First-principles data

RbTa(PO4)2 [C2/m] was studied in r2SCAN+rVV10, where its magnetization M equals 0.0 Bohr magnetons per atom.